Calculated properties

## Cd6 S1 Se5 in P31m
DFT-PBEsol results
ΔHf: -0.57 eV per atom